Simulation summary

La4Pt2Au5 [P2/m]; r2SCAN; smallest platinum–platinum separation d_min 2.74 Å; nearest-neighbour bond length d(Pt–Au) 2.76 Å; smallest gold–gold separation d_min 2.83 Å; nearest-neighbour bond length d(La–Pt) 2.99 Å
monoclinic ZnSeO3 [P21/c]; HSE06; calculated minimum direct energy gap 5.42 eV; bandgap calculated with spin–orbit coupling (SOC) 5.30 eV